## hydroxylated rutile SnO2(110), with 4.7 terminal OH and 4.7 bridging OH per nm², reaction O-SnI3* + H2O → O-SnI2(OH)* + HI (co-reactant's ligand exchange; following O-H* + SnI4 → O-SnI3* + HI; the grafted Sn is bonded to one O and one OH of the surface), cell area 1.29 nm²
r2SCAN+rVV10 results
remark: sensitive to the slab's thickness; the saddle may be that of another motion; so low a frequency is only rough
lower bound on the imaginary frequency of the transition state: 166 cm^-1